Computed values

Cleavage through a sheet of interstitial F in the (111) plane of Ir (Fm-3m) (3.91 F per nm² or 1 per 4 primitive cells of the plane, neutral cell, cut between atomic planes 2.22 Å apart) was studied in r2SCAN (remark: not checked against measurements; r2SCAN probably overstates the clean faces' magnetism), where its change in rigid work of separation per F atom relative to the pure crystal equals -4.92 eV, its critical cleavage stress σc for rigid separation equals 15.4 GPa and its relative change in cohesive strength (peak traction) vs. the pure crystal equals -63.7 %.